Q: What does r2SCAN on HSE06 geometries give for a vacancy of Al next to a vacancy of O in θ-Al2O3 (C2/m) (charge +2, spin 3/2, on the Al site with 4 O at a mean 1.77 Å and the O site with 3 Al at a mean 1.83 Å, about Cs symmetry, nucleus: O with 2 Al at 1.90 to 1.91 Å, with the most spin) (remark: the ground state is unsure; in a test radical the isotropic part was over 25% off the all-electron value)?
A: The isotropic ¹⁷O hyperfine coupling a is -34.3 MHz and the axial ¹⁷O hyperfine coupling b (A∥ = a + 2b) is -42.9 MHz.

Task: estimate the PBEsol on HSE06 geometries result for a defect pair of an Y-on-Hf substitution and an O vacancy defect in monoclinic HfO$_2$ (charge 0, spin 1/2, on the O site with 3 Hf at a mean 2.08 Å, about C1 symmetry, nucleus: O with 2 Hf at 2.02 to 2.04 Å and 1 Y at 2.23 Å, 3.68 Å from the atom with the most spin).
Answer: isotropic ¹⁷O hyperfine coupling a -6.05 MHz, axial ¹⁷O hyperfine coupling b (A∥ = a + 2b) -1.63 MHz, quadrupole coupling eQVzz/h of ¹⁷O 1.24 MHz and net spin on the atom (in its Voronoi cell) 0.029 electrons

Q: What does PBEsol on HSE06 geometries give for a vacancy of O next to a vacancy of Zn in wurtzite ZnO (P63mc) (charge +1, spin 1/2, about C1 symmetry, nucleus: O with 3 Zn at 1.88 to 1.90 Å, 3.48 Å from the atom with the most spin)?
A: The isotropic ¹⁷O hyperfine coupling a is -2.50 MHz, the axial ¹⁷O hyperfine coupling b (A∥ = a + 2b) is -6.07 MHz, the quadrupole coupling eQVzz/h of ¹⁷O is 3.59 MHz and the net spin on the atom (in its Voronoi cell) is 0.039 electrons.

Q: What does r2SCAN on HSE06 geometries give for a defect pair of a Zr-on-Si substitution and an O vacancy defect in α-quartz SiO$_2$ (charge +1, spin 1/2, about C1 symmetry, nucleus: O with 2 Si at 1.59 to 1.65 Å, 1.59 Å from the atom with the most spin) (remark: this charge is never the stable one; in a test radical the isotropic part was over 25% off the all-electron value)?
A: The isotropic ¹⁷O hyperfine coupling a is -65.3 MHz and the axial ¹⁷O hyperfine coupling b (A∥ = a + 2b) is -12.4 MHz.

Task: estimate the PBEsol on HSE06 geometries result for a defect pair of an O vacancy defect and a Si vacancy defect in Hf1 O4 Si1 (No. 141) (charge -3, spin 1/2, about Cs symmetry, nucleus: O with 2 Hf at 1.92 to 1.98 Å, 4.51 Å from the atom with the most spin).
Answer: isotropic ¹⁷O hyperfine coupling a -4.02 MHz, axial ¹⁷O hyperfine coupling b (A∥ = a + 2b) -2.98 MHz, quadrupole coupling eQVzz/h of ¹⁷O 1.52 MHz and net spin on the atom (in its Voronoi cell) 0.040 electrons

Task: estimate the hybrid DFT (HSE06) result for a vacancy of O next to a vacancy of O in hexagonal La2O3 (P-3m1) (charge -2, spin 1, on the O site with 6 La at a mean 2.73 Å and the O site with 4 La at a mean 2.39 Å, about Cs symmetry, nucleus: O with 4 La at 2.32 to 2.43 Å, 4.58 Å from the atom with the most spin, mean of 2 alike).
Answer: isotropic ¹⁷O hyperfine coupling a -0.70 MHz, axial ¹⁷O hyperfine coupling b (A∥ = a + 2b) -1.94 MHz, quadrupole coupling eQVzz/h of ¹⁷O 0.94 MHz, field-gradient asymmetry η 0.71, net spin on the atom (in its Voronoi cell) 0.040 electrons and net p spin on the atom (in its PAW sphere) 0.011 electrons

Task: estimate the r2SCAN on HSE06 geometries result for interstitial H in α-quartz GeO2 (P3121) (charge 0, spin 1/2, about C1 symmetry, nucleus: O with 2 Ge at 1.74 to 1.82 Å, 1.82 Å from the atom with the most spin) (remark: this charge is never the stable one; in a test radical the isotropic part was over 25% off the all-electron value).
Answer: isotropic ¹⁷O hyperfine coupling a -79.7 MHz and axial ¹⁷O hyperfine coupling b (A∥ = a + 2b) -27.8 MHz

Task: estimate the DD-PBE0 on HSE06 geometries result for a N-on-O substitution in ordered Hf$_{0.5}$Zr$_{0.5}$O$_2$ (No. 7) (polar orthorhombic phase, Hf and Zr in alternate (001) planes, charge +2, spin 1/2, on the O site with 2 Hf and 1 Zr at a mean 2.11 Å, about C1 symmetry, nucleus: O with 2 Zr at 2.05 to 2.16 Å and 1 Hf at 2.10 Å, 2.57 Å from the atom with the most spin).
Answer: isotropic ¹⁷O hyperfine coupling a -9.58 MHz, axial ¹⁷O hyperfine coupling b (A∥ = a + 2b) -5.72 MHz, quadrupole coupling eQVzz/h of ¹⁷O 1.71 MHz and net spin on the atom (in its Voronoi cell) 0.034 electrons

Task: estimate the hybrid DFT (HSE06) result for a defect pair of a C-on-O substitution and interstitial H in m-ZrO$_2$ (charge 0, spin 1/2, on the O site with 3 Zr at a mean 2.09 Å, about C1 symmetry, nucleus: O with 4 Zr at 2.17 to 2.31 Å, 2.91 Å from the atom with the most spin) (remark: this charge is never the stable one).
Answer: isotropic ¹⁷O hyperfine coupling a -9.35 MHz, axial ¹⁷O hyperfine coupling b (A∥ = a + 2b) -3.14 MHz, net spin on the atom (in its Voronoi cell) 0.022 electrons, net s spin on the atom (in its PAW sphere) 0.001 electrons and net p spin on the atom (in its PAW sphere) 0.014 electrons

Task: estimate the r2SCAN on HSE06 geometries result for a defect pair of a Mg vacancy defect and interstitial H in B1 MgO (charge +1, spin 1, about Cs symmetry, nucleus: O with 5 Mg at 2.05 to 2.09 Å, 3.03 Å from the atom with the most spin, mean of 2 alike) (remark: HSE06, which gave the structure, may spread the hole too far; in a test radical the isotropic part was over 25% off the all-electron value).
Answer: isotropic ¹⁷O hyperfine coupling a -9.18 MHz and axial ¹⁷O hyperfine coupling b (A∥ = a + 2b) -10.2 MHz

Task: estimate the DD-PBE0 on HSE06 geometries result for a Cu-on-Ti substitution in rutile TiO$_2$ (charge -2, spin 1/2, about C2h symmetry, nucleus: O with 2 Ti at 1.85 Å and 1 Cu at 2.09 Å, 2.09 Å from the atom with the most spin, mean of 2 alike).
Answer: isotropic ¹⁷O hyperfine coupling a -8.07 MHz, axial ¹⁷O hyperfine coupling b (A∥ = a + 2b) -2.37 MHz, quadrupole coupling eQVzz/h of ¹⁷O -1.82 MHz and net spin on the atom (in its Voronoi cell) 0.009 electrons

Task: estimate the r2SCAN on HSE06 geometries result for a defect pair of a F-on-O substitution and interstitial F in Ga1 In1 O4 Zn1 (No. 10) (Ga and Zn ordered in rows, charge +1, spin 1/2, on the O site with 2 Ga and 2 Zn at a mean 1.99 Å, about C1 symmetry, nucleus: O with 1 Ga at 1.90 Å and 2 Zn at 2.00 to 2.02 Å, 2.29 Å from the atom with the most spin) (remark: in a test radical the isotropic part was over 25% off the all-electron value).
Answer: isotropic ¹⁷O hyperfine coupling a -84.2 MHz and axial ¹⁷O hyperfine coupling b (A∥ = a + 2b) -68.2 MHz

Task: estimate the hybrid DFT (HSE06) result for a Ni-on-Ga substitution in monoclinic Ga$_2$O$_3$ (charge 0, spin 1/2, on the Ga site with 6 O at a mean 2.00 Å, about C1 symmetry, nucleus: O with 3 Ga at 1.88 to 2.12 Å and 1 Ni at 1.97 Å, 1.97 Å from the atom with the most spin).
Answer: isotropic ¹⁷O hyperfine coupling a -15.0 MHz, axial ¹⁷O hyperfine coupling b (A∥ = a + 2b) -0.53 MHz, quadrupole coupling eQVzz/h of ¹⁷O -3.09 MHz, field-gradient asymmetry η 0.72, net spin on the atom (in its Voronoi cell) -0.006 electrons and net s spin on the atom (in its PAW sphere) 0.001 electrons

Task: estimate the PBEsol on HSE06 geometries result for a defect pair of an O-on-C substitution and a Si vacancy defect in 4H-SiC (4H polytype, charge +1, spin 3/2, on the hexagonal site of C and the quasi-cubic site of Si, about Cs symmetry, nucleus: O with 3 Si at 1.84 Å, part of the defect, 3.52 Å from the atom with the most spin) (remark: a state with opposed spins is lower; not HSE06's ground state).
Answer: isotropic ¹⁷O hyperfine coupling a -0.64 MHz, axial ¹⁷O hyperfine coupling b (A∥ = a + 2b) -0.86 MHz, quadrupole coupling eQVzz/h of ¹⁷O 6.07 MHz and net spin on the atom (in its Voronoi cell) 0.024 electrons

Q: What does hybrid DFT (HSE06) give for a defect pair of a Si vacancy and interstitial O in Si-I (charge +1, spin 1/2, about C2v symmetry, nucleus: O with 2 Si at 1.71 Å, part of the defect, 3.23 Å from the atom with the most spin)?
A: The isotropic ¹⁷O hyperfine coupling a is -72.9 MHz, the axial ¹⁷O hyperfine coupling b (A∥ = a + 2b) is -1.79 MHz, the quadrupole coupling eQVzz/h of ¹⁷O is -6.71 MHz, the field-gradient asymmetry η is 0.25, the net spin on the atom (in its Voronoi cell) is 0.065 electrons and the net s spin on the atom (in its PAW sphere) is 0.008 electrons.

Task: estimate the r2SCAN on HSE06 geometries result for a defect pair of an O-on-N antisite defect and interstitial H in sinoite (Si$_2$N$_2$O) (charge +1, spin 1/2, about C1 symmetry, nucleus: O with 2 Si at 1.61 to 1.62 Å, 2.42 Å from the atom with the most spin) (remark: this charge is never the stable one; in a test radical the isotropic part was over 25% off the all-electron value).
Answer: isotropic ¹⁷O hyperfine coupling a -19.8 MHz and axial ¹⁷O hyperfine coupling b (A∥ = a + 2b) -4.27 MHz

Q: What does PBEsol on HSE06 geometries give for Ge on In's site next to N on O's site in bixbyite In2O3 (Ia-3) (charge +3, spin 1/2, on the In site with 6 O at a mean 2.19 Å, about C1 symmetry, nucleus: O with 1 Ge at 1.93 Å and 3 In at 2.19 to 2.28 Å, 2.87 Å from the atom with the most spin)?
A: The isotropic ¹⁷O hyperfine coupling a is -6.32 MHz, the axial ¹⁷O hyperfine coupling b (A∥ = a + 2b) is -3.69 MHz, the quadrupole coupling eQVzz/h of ¹⁷O is -3.17 MHz and the net spin on the atom (in its Voronoi cell) is 0.022 electrons.